Simulation summary

Compound & Case & Functional & Remark & +2/0 CTL with respect to the VBM of Si [eV] \\
\hline
near-interfacial oxygen vacancy in the SiO$_2$/Si(110) system & at a depth of 2.6 Å in amorphous SiO$_2$ from interface 2, 2-fold coordinated by Si & r2SCAN & one site in one model; one charge is only metastable; its rebonding leaves an atom further out short of a bond; the same calculation in HSE06 missed its lab check & -0.58 \\
O vacancy near the interface of HfO2/SiO2 on Si(001) (model 2) & d = 1.1 Å on the amorphous HfO$_2$ side of interface 3 (second SiO$_2$/HfO$_2$ interface), bonded to 2 Hf and 1 Si & r2SCAN & one site in one model; includes a wider rearrangement of the stack; not converged with the cell's size; a lower structure may be missing; the same calculation in HSE06 missed its lab check & 0.38 \\